First-principles data

Calculations on (CH3)2NNH2* dissociation into N(CH3)2* and NH2* on Mo(110) with r2SCAN+rVV10//rev-vdW-DF2 (remark: not checked against measurements) yield a reaction energy (each species adsorbed separately) of -2.42 eV.

Calculations on BF3 on Ru(0001) with every fcc hollow filled by H (molecular adsorption, coverage 0.99 nm⁻²) with r2SCAN+rVV10 (remark: not checked against measurements) yield an adsorption energy (negative if bound) of -0.26 eV.

With r2SCAN+rVV10, we obtain for Mg-substituted wurtzite ZnO (16.7% cation-site substitution) (single-domain, fully relaxed Zn40Mg8O48 supercell, one special quasi-random structure) (remark: not checked against measurements) an elastic constant C11 of 209 GPa, an elastic constant C12 of 129 GPa, an elastic constant C13 of 114 GPa, an elastic constant C33 of 211 GPa and an elastic constant C44 of 39 GPa.

With r²SCAN, we obtain for Co substituting for Ru at the Σ3 (111)[1-10] symmetric tilt grain boundary in CsCl-type RuAl (with 1.62 solute atoms per square nanometre) (remark: not checked against measurements) a segregation energy from the same sort of site in bulk RuAl (negative if bound) (most stable site) of -0.15 eV.

With r2SCAN+rVV10, we obtain for HfCl4 adsorbed on a full inhibitor layer of ethanol (bound by EtOH → C2H5O* + ½ H2; 4.7 per nm²) on bare Cu(111) surface (surface cell area 1.48 nm²) (remark: not checked against measurements) a molecular adsorption energy (negative if bound) of -0.37 eV.

Calculations on gaseous Ru(Me-amd)(CO)2 (name: dicarbonyl(N,N'-dimethylacetamidinato)ruthenium) with r2SCAN-D4//ωB97X-D3(BJ) (remark: not checked against measurements) yield a vertical ionization energy of 7.15 eV, a vertical electron affinity of 1.49 eV, an adiabatic electron affinity of 1.73 eV and an anion vertical detachment energy of 1.89 eV.

Calculations on an O atom (bonded to 2 In and 2 Zn at 1.94 to 2.24 Å) in amorphous In-Zn-O with In:Zn = 1:2 (quenched sample no. 1, free of defects) with r2SCAN with semicore states (remark: such values missed their lab check; a learned potential made the glass) yield a quadrupole coupling C_Q of ¹⁷O of 1.31 MHz.

With transition-state theory with Eckart tunneling on r2SCAN-D4//ωB97X-D3(BJ), we obtain for the gas-phase reaction WCl5 + SiH(OSiH3)3 → WHCl4 + SiCl(OSiH3)3 (second reactant: a molecular model of a hydride; surface modeled: silica) (remark: not checked against measurements; strong spin-orbit coupling is left out) a log10 of the rate constant in cm³ molecule⁻¹ s⁻¹ (100 °C, high-pressure limit) of -22.6, a log10 of the rate constant in cm³ molecule⁻¹ s⁻¹ (200 °C, high-pressure limit) of -21.2, a log10 of the rate constant in cm³ molecule⁻¹ s⁻¹ (300 °C, high-pressure limit) of -20.2 and a log10 of the rate constant in cm³ molecule⁻¹ s⁻¹ (400 °C, high-pressure limit) of -19.5.